According to r2SCAN, Ru5NiGe3Si3 (Imm2) (+2.4% uniaxial strain along [010]) has a density of states within about 0.4 eV of the Fermi level of 0.392 states/eV per atom, an energy relative to the unstrained cell of 3.821 meV/atom and a uniaxial stress, positive in tension of 3.849 GPa.

According to PBEsol, Zr2CuSe4 (Fd-3m) (+1% biaxial strain in the (110) plane) has a density of states within about 0.4 eV of the Fermi level of 0.380 states/eV per atom, an energy relative to the unstrained cell of 1.394 meV/atom and a mean in-plane stress, positive in tension of 1.044 GPa.

According to r2SCAN, Fe6Co6PtNi (P4mm) (+1% biaxial strain in the (100) plane) has a density of states within about 0.4 eV of the Fermi level of 0.547 states/eV per atom, a spin polarisation near the Fermi level of -51.47 % and a largest spin moment on one atom of 3.130 μB.

According to r2SCAN, Ge2Si5C5 (P3m1) has a density of states within about 0.4 eV of the Fermi level of 0.175 states/eV per atom.

At the LDA level, HfTiNbN3 (P-3m1) (P-3m1 order with 33% unlike pairs) shows a density of states within about 0.4 eV of the Fermi level of 0.403 states/eV per atom.

At the PBE level, ordered Sn1.5Ge0.5C (P3m1) (-3.6% biaxial strain in the (0001) plane) shows a density of states within about 0.4 eV of the Fermi level of 0.345 states/eV per atom.

At the PBE level, Co2RuO4 (Imma) shows a density of states within about 0.4 eV of the Fermi level of 0.551 states/eV per atom, a spin polarisation near the Fermi level of -13.38 % and a largest spin moment on one atom of 2.149 μB.

According to PBE+D3(BJ), Cu3As (I-43d) has a density of states within about 0.4 eV of the Fermi level of 0.231 states/eV per atom.

According to PBE, HfW2N3 (P2/m) (on the lattice of HfNb2N3) has a density of states within about 0.4 eV of the Fermi level of 0.519 states/eV per atom.

At the r2SCAN level, Rh5B4 (P6_3/mmc) (remark: doubtful) shows a density of states within about 0.4 eV of the Fermi level of 0.314 states/eV per atom.

According to PBEsol, IrRh2Co9 (P-62m) (+1.5% biaxial strain in the (0001) plane) (remark: doubtful: the average over energy may be far from the value at the Fermi level itself, and can even change the other way) has a density of states within about 0.4 eV of the Fermi level of 1.167 states/eV per atom.

At the r2SCAN level, NbWTa2S3Te3Se2 (P3m1) shows a density of states within about 0.4 eV of the Fermi level of 0.588 states/eV per atom.

According to r2SCAN, PtS2 (Pa-3) has a density of states within about 0.4 eV of the Fermi level of 0.613 states/eV per atom.

At the PBEsol level, Fe9PtSn2 (Cmmm) (+2.4% uniaxial strain along [100]) shows a density of states within about 0.4 eV of the Fermi level of 0.886 states/eV per atom, a spin polarisation near the Fermi level of -36.20 %, a largest spin moment on one atom of 2.384 μB, an energy relative to the unstrained cell of 2.937 meV/atom and a uniaxial stress, positive in tension of 2.730 GPa.

According to TPSS, Ta2TiRuO8 (P2/m) has a density of states within about 0.4 eV of the Fermi level of 0.452 states/eV per atom.

According to PBE, Co3Ni5Si3Ge (Pm) (+2.25% shear strain between [001] and [100]) has a density of states within about 0.4 eV of the Fermi level of 0.629 states/eV per atom.

At the r2SCAN level, Hf3Al3C5 (P6_3/mmc) shows a density of states within about 0.4 eV of the Fermi level of 0.075 states/eV per atom.

According to PBEsol, Lu2CoIn3 (P6_3/mmc) (+1.2% uniaxial strain along [0001]) has a density of states within about 0.4 eV of the Fermi level of 0.690 states/eV per atom, a spin polarisation near the Fermi level of 1.11 %, a largest spin moment on one atom of 0.221 μB, an energy relative to the unstrained cell of 1.321 meV/atom and a uniaxial stress, positive in tension of 1.802 GPa.

According to PBE, As2TaOsO8 (I-4) has a density of states within about 0.4 eV of the Fermi level of 0.235 states/eV per atom, a spin polarisation near the Fermi level of -26.98 % and a largest spin moment on one atom of 0.424 μB.

According to PBEsol, Ga4Al2N3As3 (P3m1) (-2% biaxial strain in the (0001) plane) has a density of states within about 0.4 eV of the Fermi level of 0.122 states/eV per atom, an energy relative to the unstrained cell of 7.389 meV/atom and a mean in-plane stress, positive in tension of -3.506 GPa.

According to WC, PdAu4Cu3Sn4 (C2/m) (+0.8% uniaxial strain along [010]) has a density of states within about 0.4 eV of the Fermi level of 0.353 states/eV per atom.

At the LAK level, CaCl2-type VO2 shows a density of states within about 0.4 eV of the Fermi level of 0.428 states/eV per atom, a spin polarisation near the Fermi level of 99.75 % and a largest spin moment on one atom of 1.122 μB.

According to PBE+rVV10L, HfOs2 (P63/mmc) (+1.5% uniaxial strain along [11-20]) has a density of states within about 0.4 eV of the Fermi level of 0.888 states/eV per atom.

At the LDA level, Pt4PdNi3Si8 (Pm) (-1.6% biaxial strain in the (001) plane) shows a density of states within about 0.4 eV of the Fermi level of 0.266 states/eV per atom, an energy relative to the unstrained cell of 6.779 meV/atom and a mean in-plane stress, positive in tension of -4.870 GPa.